Calculated properties

RPBE//rev-vdW-DF2 run on the reaction Al(CH3)3Cl* → Al(CH3)2Cl* + CH3* on W(110) (remark: a bond is so stretched that an adsorbate may be little more than its pieces) finished: energy barrier for the surface reaction from the adsorbed initial state = 0.03 eV
r2SCAN+rVV10//rev-vdW-DF2 run on the reaction Cu(hfac)(cod)* → Cu(cyclo[CH2CH2CHCHCH2CHCHCH])(hfac)* + H* on Al-terminated θ-CuAl2(001) precovered with 21.9 Cu per nm², 1.83 nm² cell, cod: 1,5-cyclooctadiene, hfac: hexafluoroacetylacetonate (remark: the same calculation in rev-vdW-DF2 missed its lab check on clean surfaces' barriers; the surface itself rearranges; the layer rearranges into a lower form than its reference; an adsorbed state may be short-lived; it may split as it lands; the barrier may be far too high, as the path may not begin at the reactant's lowest pose; counts from the reactant's rearranged layer; the top may be too high, as its layer is in a higher form than the reactant's; the layer is metastable) finished: energy barrier for the surface reaction from the adsorbed initial state = 0.81 eV
rev-vdW-DF2 run on the reaction Ni(Me-amd)* → Ni* + Me-amd* on Al-terminated NiAl(100), Me-amd: N,N'-dimethylacetamidinate (remark: this method missed its lab check; an earlier saddle may be higher) finished: energy barrier for the surface reaction from the adsorbed initial state = 0.57 eV
optB88-vdW//rev-vdW-DF2 run on the reaction CH2CHCCCHCHC* → CHCHCCCHCHC* + H* on Ir(100) (remark: the same calculation in rev-vdW-DF2 missed its lab check) finished: energy barrier for the surface reaction from the adsorbed initial state = 0.41 eV